Within r2SCAN, Mg₃FeO₄ (space group Pm3̄m, cubic) is found to have an electronic DOS in a window of about ±0.4 eV centered on the Fermi energy of 0.325 states/eV per atom, a spin polarization near the Fermi level of -99.96 %, a largest single-site spin moment (m_max) of 3.642 μ_B and a mixing energy relative to FeO and MgO in the Fm3̄m structure of 45.70 meV atom⁻¹.

CrNiP (space group P6̄2m, hexagonal) was studied in PBEsol, where its unit-cell parameter a equals 5.692 angstrom and its lattice constant c equals 3.495 angstrom.

Within r2SCAN+D3(BJ), the P_S defect (next to 1 Pd and 2 Sn) in PdSnS₄ (space group C2/m, monoclinic) (1 in every 36 substituted) (remark: doubtful: the moment doesn't fit the electron count, so bands are partly filled on this k-mesh) is found to have a cell spin magnetic moment of 0.750 μ_B and a largest single-site spin moment (m_max) of 0.263 μ_B.

Within HSE06, the (110) surface of Ba2PoMnO6 (space group Fm-3m) (11.6 Å film) (remark: not the ground state) is found to have a largest single-site spin moment (m_max) of 2.808 μ_B.

Within r2SCAN, CaNbO₄(110) surface (space group P1̄, triclinic) (slab thickness = 11.2 Å) is found to have a mean NN distance of 1.878 angstrom, a distance between the top and bottom atomic planes of the slab of 9.890 angstrom and a shortest nearest-neighbor distance of 1.437 angstrom.

Within r2SCAN0, Al₄NPAs₂ (space group I4̄2m, tetragonal) is found to have a cell volume per atom of 18 A^3/atom.

Within SevenNet-l3i5 (machine-learned potential), Ti₅RhCo₄ (space group P4/mmm, tetragonal) is found to have a formation energy from the elements of -0.5 eV per atom.

Y₃Rh₂In(110) surface (space group P4/mmm, tetragonal) (slab thickness = 4.8 Å) was studied in PBEsol (remark: doubtful), where its electronic DOS in a window of about ±0.2 eV centered on the Fermi energy equals 0.683 states/eV per atom.

Within PBEsol, Li₃LaAs₂(101̄0) surface (space group P3̄m1, trigonal) (slab thickness = 18.7 Å) is found to have an E_surf of 1.2 J/m^2.

U₃Fe₂PtGa₃ (space group P6̄, hexagonal) was studied in LDA (remark: doubtful), where its mixing energy relative to UPtGa and UFeGa in the P6̄2m structure equals -2.781 meV atom⁻¹.

Sc₃Se₂S₂(110) surface (space group C2/m, monoclinic) (slab thickness = 7.0 Å) was studied in PBEsol, where its theoretical energy band gap equals 0.0 eV.

Within HISS, Ta₂Nb₂C₃ (space group R3̄m, rhombohedral) is found to have an electronic DOS in a window of about ±0.2 eV centered on the Fermi energy of 0.152 states/eV per atom.

The V_B⁰ defect (next to 4 P) in Al₃B₃P₄As₂ (space group P3m1, trigonal) (supercell of 48 atoms) was studied in LDA (remark: doubtful), where its cell spin magnetic moment equals 0.332 μ_B and its largest single-site spin moment (m_max) equals 0.067 μ_B.

Zr₄TiZn(110) surface (space group P4/mmm, tetragonal) (slab thickness = 8.7 Å) was studied in SG4, where its workfunction equals 3.8 eV.

Within PBEsol, the P_N defect in YZr₄N₄ (space group I4/m, tetragonal) (1 in every 16 substituted) is found to have an electronic DOS in a window of about ±0.4 eV centered on the Fermi energy of 0.346 states/eV per atom.

Within PET-OMat-S (machine-learned potential), Pb₈Mg₂Te₅SSe₄ (space group Amm2, orthorhombic) is found to have a formation energy from the elements of -0.5 eV per atom.

Within r2SCAN, CdF₂(110) surface (space group P4₂/mnm, tetragonal) (slab thickness = 10.8 Å) is found to have an ionization potential of 8.2 eV. As measured, CdF2 (Fm-3m) has an ionisation energy of 11.7 eV (photoemission threshold, UPS).

In4GaAs5 (space group Cm) was studied in MACE-MPA-0+D3(BJ) (machine-learned potential), where its cell volume per atom equals 28 A^3/atom.

Within PBEsol, the V_C⁰ defect (site 2 of 2) in a sheet of ZnB₂C₈N₈ (supercell of 19 atoms) (remark: doubtful) is found to have an ionization potential of 8.4 eV.

RuNi₂Cu (space group R3m, rhombohedral) was studied in r2SCAN+rVV10, where its formation energy from the elements equals 0.2 eV per atom.

In₂Ga₄As₃Sb₃ (space group P31m, trigonal) was studied in HSE06, where its theoretical largest eigenvalue gap in the neighborhood of the Fermi level equals 0.290 eV and its theoretical electronic gap between occupied and empty levels equals 0.290 eV.

Within PET-OMat-S (machine-learned potential), Ti2Co3Al (space group Cmmm) is found to have a formation energy from the elements of -0.5 eV per atom.

Within r2SCAN, Sc₆SbSe₅(010) surface (space group C2/m, monoclinic) (slab thickness = 17.4 Å) is found to have a workfunction of 3.1 eV.

The (101) surface of Nb5WMn4 (space group P4/mmm) (9.0 Å film) was studied in PBEsol, where its E_surf equals 3.1 J/m^2.